Computed values

When a free-standing 2D crystal of Cd1 O6 Sn5 [Pm] (layer number N = 1) is calculated with PBE+D3(BJ) (remark: doubtful), the EA is 3.62 eV.
We ran LDA on the (010) surface of InGaAlSb3 [Imm2] (4.4 Å film) and found that its EA is 4.04 eV.